Simulation summary

monoclinic Li2TiO3, -1% biaxial strain in the (100) plane
functional: rigid-ion Morse (force field)
E_strained − E_unstrained: 1.121 meV per atom
⟨σ∥⟩ (tension positive): -2.041 GPa

NiAs [Cmc21]
functional: PET-OMat-S (machine-learned potential)
remark: doubtful
formation energy per atom: -0.28 eV/atom
experimental value: NiAs (P63/mmc): formation enthalpy -73.3 kJ/mol, or -0.38 eV/atom (298.15 K)